Simulation summary

With r2SCAN meta-GGA, we obtain for monoclinic Ba2SiSe2S2 (space group P21/m, No. 11) an energy of mixing from Ba2SiSe4 and Ba2SiS4 in the P21/m structure of 22.09 meV/atom.